(10-10) 2H-SiC surface, d_slab = 10.7 Å, hydrogen termination by rSCAN (remark: doubtful: it includes the strain energy of another functional's geometry) → surface energy relative to the bulk and H2 molecules -0.040 J/m²
SiGe (Cm), (010) surface, 3.9 Å film, hydrogen-capped by PET-MAD-S 1.6 (machine-learned potential) → surface energy relative to the bulk and H2 molecules 0.324 J/m²